Calculated properties

Q: What does PET-MAD-S 1.6 (machine-learned potential) give for ordered Al₀.₇₅Ga₀.₂₅P (P4̄3m)?
A: The energy of mixing from GaP and AlP in the F-43m structure is 0.594 meV/atom.